r2SCAN-D4//ωB97X-D3(BJ) run on bimolecular gas-phase abstraction step CH3 + In(CH3)3 → CH4 + In(CH2)(CH3)2 (remark: the same calculation in ωB97M-V missed its lab check on activation energies) finished: enthalpy of activation at 298 K (doublet pathway, from separated reactants) = 35.0 kJ/mol
r2SCAN+rVV10 run on NO precursor or reactant on a fluorinated α-Al2O3(0001) surface with 15.3 bridging fluorine atoms per nm², undissociated, 0.73 molecules/nm² (remark: not checked against measurements) finished: Ead (negative values indicate attraction to the surface) = -0.12 eV
HSE06 ΔSCF on r2SCAN+rVV10 geometries run on HfO2(-111) (monoclinic, hydroxylated, 2.3 terminal OH nm⁻² + 2.3 bridging OH nm⁻²), Mo atom (bonded to 6 C) of intact adsorbed Mo(CO)6, θ = 0.76 nm⁻² (remark: not checked against measurements; a bond of the surface opens; less sure for a transition metal in a compound) finished: core-level Mo 3d5/2 binding-energy shift (relative to Mo bonded to 6 C in gaseous hexacarbonylmolybdenum) = -1.53 eV
harmonic transition-state theory on RPBE//rev-vdW-DF2 run on the reaction W(C2H5)F3* → W(C2H5)F2* + F* on W(110) finished: log10(kf/s⁻¹) at 200 °C = 5.5, log10(kf/s⁻¹) at 300 °C = 6.8, log10(kf/s⁻¹) at 400 °C = 7.8, common logarithm of the rate constant of the back reaction in s⁻¹ per site, at 300 °C and unit coverages = 4.5
RPBE//rev-vdW-DF2 run on reaction Ru(C6H6)(chd)* → Ru(cyclo[CCHCHCHCHCH])(chd)* + H* on Ru(10-11), chd: 1,3-cyclohexadiene finished: activation energy (Ea) relative to the adsorbed reactant state = 0.90 eV, transition-state energy referenced to the vapor-phase reactant = 0.76 eV
r2SCAN+rVV10 run on antipolar orthorhombic (Pbca) ZrO2 with V on 12.5% of the cation sites and compensating vacancies on 3.12% of the cation sites, stress-free, one quasi-random Zr27V4O64 cell finished: volume per cation = 33.05 Å³
LAK on r2SCAN geometries run on glassy Ga2O3, O atom (bonded to 3 Ga; to 4 Ga without the defect; 3.40 Å from the defect) at interstitial H (charge -1; as a hydroxyl; nearest metals Ga at 2.4 Å, Ga at 2.4 Å, Ga at 2.8 Å, Ga at 3.0 Å and Ga at 3.3 Å) (remark: such values missed their lab check; a learned potential made the glass; metals trap two of the electrons, and in HSE06 such forms are almost never as stable as charge +1; includes a lasting rearrangement of the glass) finished: ¹⁷O quadrupolar coupling constant C_Q = 4.88 MHz
transition-state theory on PBEsol with r2SCAN+rVV10's prefactor run on individual N atom on the (111) surface of Pt (remark: the same calculation in r2SCAN+rVV10 missed its lab check on barriers) finished: adatom hop rate per path along the easy diffusion direction at 25 °C = 0.039 s⁻¹, adatom hop rate per path along the easy diffusion direction at 100 °C = 30 s⁻¹, adatom hop rate per path along the easy diffusion direction at 250 °C = 61000 s⁻¹, adatom hop rate per path along the easy diffusion direction at 400 °C = 4.2e+06 s⁻¹
r2SCAN+rVV10 run on otherwise H-covered Si(001)-2×1, with one Sn atom just under the site, reaction Si2H6(g) → SiH3* + SiH3* (dissociative adsorption) at the two atoms of one dimer (bare Si and bare Si), 2.36 nm² cell finished: Si-Si distance at the transition state (a bond that the reaction forms, shorter of two) = 2.54 Å, Si-Si distance at the transition state (a bond that the reaction forms, longer of two) = 2.87 Å, transition-state interatomic distance of the Si–Si bond broken in the reaction = 2.43 angstrom, lower bound on the magnitude of the imaginary frequency at the transition state = 216 cm⁻¹
LAK on r2SCAN geometries run on amorphous indium-zinc oxide (1:5 In:Zn), Zn atom (bonded to 5 O; 3.49 Å from the defect) at an O vacancy (charge 0; the missing O was bonded to 3 In and 2 Zn; nearest metals In at 1.5 Å, Zn at 2.2 Å, Zn at 2.3 Å, In at 2.6 Å and In at 2.6 Å) (remark: such values missed their lab check; a learned potential made the glass) finished: ⁶⁷Zn quadrupolar coupling constant C_Q = 13.1 MHz
r2SCAN+rVV10 run on unsupported (010) nanosheet comprising 5 cationic layers of orthorhombic Pbcn-Hf0.5Zr0.5O2, bare slab with cations ordered in alternating Hf and Zr planes, Miller indices for a 4.9 × 5.7 × 5.2 Å cell (remark: not checked against measurements) finished: average Bader charge on the cations of cation plane 1, counting from the surface of higher vacuum energy = 2.60 e, average Bader charge on the cations of cation plane 2, counting from the surface of higher vacuum energy = 2.67 e, average Bader charge on the cations of cation plane 3, counting from the surface of higher vacuum energy = 2.68 e, average Bader charge on the cations of cation plane 4, counting from the surface of higher vacuum energy = 2.67 e, average Bader charge on the cations of cation plane 5, counting from the surface of higher vacuum energy = 2.60 e
RPBE//r2SCAN+rVV10 run on Si(111), with one Cl on each top Si atom, etch step Cl(g) → Cl (on the site's own Si), with the surface's Si-Si and Si-Si (the named bond) parted (the first reaction of Cl• near the Si-Si back bond of (*Si)2SiCl2; once the site has reacted with 1 Cl2), 1.15 nm² cell (remark: r2SCAN+rVV10 missed its lab check on barriers; an adsorbed atom starts beneath the surface; another bond may react more easily; includes the strain of a crowded layer; its electronic state is in doubt; semilocal DFT tends to lower or remove radicals' barriers) finished: activation energy of the reverse reaction = 3.21 eV